Simulation summary

Al2PAs (space group No. 160) was studied in PBE+D3(BJ), where its directional harmonic mean hole mass ⟨1/mh*⟩⁻¹ equals 0.286 m0.
Fe3Ni2 (space group No. 69) was studied in PBEsol, where its unit-cell parameter a equals 3.043 Å, its b equals 3.758 Å, its lattice parameter c equals 18.91 Å, its theoretical density equals 8.752 g/cm^3, its avg. NN distance rNN equals 2.400 Å and its shortest Fe–neighbor distance in the first coordination shell equals 2.399 Å.
SiGeO4 (space group No. 65) (-1.5% (001) biaxial strain) was studied in rigid-ion Morse (force field), where its average volume per atom equals 8.7 Å³/atom.
Within PBE, Al6PAs3Sb2 (space group No. 156) (+0.8% (10-10) biaxial strain) is found to have an average volume per atom of 25.4 Å³/atom.
Within PBE+D3, rock salt lithium hydride is found to have a static dielectric constant of 13.3. In the lab, it shows a static permittivity of 12.9 (298 K, lithium-7 isotope).
SiGe (space group P-6m2) (-1.5% biaxial strain in the (10-10) plane) was studied in GW (G0W0 from PBE), where its computed band gap equals 0.61 eV. Experiment gives Si0.5Ge0.5 (alloy, amorphous) an optical gap of 1.45 eV (film, hydrogenated a-Si,Ge:H, about 50 at.% Ge, glow discharge, Tauc plot).
zinc-blende GaP (space group F-43m) was studied in PW91, where its computed minimum direct energy gap equals 1.553 eV. In the lab, it shows a smallest direct gap of 2.9 eV (extrapolated to 0 K, photoconductivity).
Within r2SCAN, BiRuO3 (space group No. 161) is found to have an average volume per atom of 12.1 Å³/atom.
PbFCl-type SrFBr (+1.8% shear deformation between [001] and [110]) was studied in PBEsol (remark: without LO-TO splitting), where its highest phonon wavenumber at q = 0 (without LO–TO splitting) equals 289 cm^-1.
Within PET-MAD-S 1.6 (machine-learned potential), Ga2PSb (space group No. 160) (-1.2% (11-20) biaxial strain) is found to have an average volume per atom of 24.0 Å³/atom.
Within PET-OMat-S (machine-learned potential), Ni3Hg2Ga (space group P4/mmm) (+1.5% uniaxial strain along [110]) is found to have an average volume per atom of 14.6 Å³/atom.
Within WC, GeSnO4 (space group No. 65) is found to have a computed minimum direct energy gap of 0.919 eV.